Calculated properties

bare W(110), C atom (bonded to H, 2 C and Hf, and to W of the surface) of intact adsorbed HfCp(NMe2)3, coverage 0.88 per nm²; r2SCAN ΔSCF on r2SCAN+rVV10 geometries (remark: its lab check passed, but had no case like this; partly dissociated, with a bond stretched by over 18%); C 1s binding energy (referenced to the Fermi level, calibrated to one measured line) 283.96 eV
Aurivillius-phase strontium bismuth tantalate [Cmc2_1], Ru_{Bi}; r2SCAN with HSE06 band edges (remark: less sure for a partly filled d or f shell; an unsure finite-size correction; the carriers may be the host's own; a charge may not be stable; the host's gap is unsure); (5+/4+) defect level above the top of the valence band 0.60 eV; (5+/4+) defect level below the bottom of the conduction band 3.17 eV